Computed values

amorphous AlN with one added Ir atom, q = 0, average of the lowest-energy sites of the cells | r2SCAN+rVV10 on r2SCAN geometries (remark: not checked against measurements; a learned potential made the glass) | insertion energy relative to bulk Ir: 2.30 eV | solution energy relative to a free Ir atom: -5.28 eV
amorphous WSi2 with one added Ge atom, largest interstitial voids as initial sites, relaxed, arithmetic mean over sites | RPBE on r2SCAN geometries (remark: not checked against measurements; a learned potential made the glass) | insertion energy relative to bulk Ge: 1.11 eV